Calculated properties

| Crystal | Symmetry | System | Functional | Remark | Result |
|---|---|---|---|---|---|
| Ge (germanium) | - | Ga–S complex (GaGe–SGe), at the measured lattice, charge 0, spin 1/2, about C3v symmetry, nucleus: Ge with 3 Ge at 2.45 to 2.46 Å and 1 S at 2.48 Å, with the most spin, mean of 3 alike | r2SCAN on HSE06 geometries | the cell is far too small for this state; sensitive to the k-mesh | site spin magnetisation (Voronoi-cell integration) 0.110 electrons |
| monoclinic hafnium oxide | P21/c, No. 14 | Al–Lu complex (AlHf–LuHf), charge -1, spin 1/2, about C1 symmetry, nucleus: Lu with 7 O at 2.13 to 2.57 Å, part of the defect, 2.57 Å from the atom with the most spin | hybrid DFT (HSE06) | this charge is never the stable one | site spin magnetisation (Voronoi-cell integration) 0.009 electrons; l = 0 projected spin population in the atom's PAW sphere 0.001 electrons; local p-channel spin population (PAW-sphere projection) 0.003 electrons; N_d↑ − N_d↓ in the atom's PAW sphere 0.003 electrons; f-projected spin magnetization within the atom's PAW sphere 0.002 electrons |
| zincblende Si0.5Ge0.5 | - | Si-site Cd (CdSi), an ordered alloy, charge -1, spin 1/2, about Cs symmetry, nucleus: Si with 4 Ge at 2.39 to 2.41 Å, 6.2 Å from the atom with the most spin, mean of 2 alike | DD-PBE0 on HSE06 geometries | sensitive to the k-mesh | site spin magnetisation (Voronoi-cell integration) 0.026 electrons |
| alpha-quartz silica | - | S–vacancy complex (SO–VO), charge -1, spin 1/2, about C1 symmetry, nucleus: Si with 3 O at 1.62 to 1.63 Å and 1 S at 2.07 Å, 3.59 Å from the atom with the most spin | r2SCAN on HSE06 geometries | a lower, rearranged state exists | site spin magnetisation (Voronoi-cell integration) 0.010 electrons |